Simulation summary

isolated tin in 2-nm-thick HfO2 atop 1.6-nm-thick SiO2 by VASP (HSE06 single points, Freysoldt) → binding energy 0.000 eV, log10 of the threshold drift in mV -0.666, log10 of the gate leakage in A/cm² -4.15, log10 of the telegraph noise in µV 1.95
SrTh3Au2 in P4/mmm, (001) surface by r²SCAN → work function 2.18 eV
cubic RhLuPo in F-43m by r2SCAN+rVV10 → volume 23.1 Å³/atom
(001)-oriented tetragonal strontium tin oxide Sr3Sn2O7 surface in I4/mmm by r²SCAN → ionization energy 4.69 eV
Cd recoil in AlAs under −2.5% strain by PBEsol Born-Oppenheimer dynamics with relativistic knock-on kinematics → least electron energy that displaces 280 keV
hexagonal Sn2Ni6GeSi in P-6m2 by GGA-PBEsol → density 8.52 g/cm³, states at Fermi level 0.48 per eV per atom
NaCa2Cu2Si2 in Immm, (001) surface by r²SCAN → work function 2.82 eV
La3WO6Cl3 in P63/m by r²SCAN → net moment 0.00 μB/atom
RbNaO in P4/nmm by r2SCAN+rVV10 → net moment 0.00 μB/atom
(10-14)-oriented O3-CoNaO2 surface in R-3m, no spin by r²SCAN → ionization energy 3.71 eV
trigonal ZrLi2F6 by r2SCAN+rVV10 → hole self-trapping energy 2.03 eV, depth of the self-trapped hole's level 4.59 eV, hole hopping barrier 0.16 eV
tetragonal ThSbTe in P4/nmm by r2SCAN+rVV10 → calculated band gap 0.00 eV
orthorhombic calcium aluminum nitride Ca3AlN3 in Pnma by HSE → calculated least direct gap 3.20 eV
4H-SiC, doped with 10^17.5 cm⁻³ Al, grown at 1880 °C with anion share 1 by HSE06 defect energies in mass action → log10 of the holes per cm³ 16.71, log10 of the compensating charge per cm³ 12.59, log10 of the solubility per cm³ 19.92, supersaturation -1.70 eV
rhombohedral Sr-Ni compound SrNi3 in R-3m by r²SCAN → volume 15.4 Å³/atom
hexagonal CsAs4O6F in P6/mmm by HSE06+D3 → energy of formation -1.41 eV/atom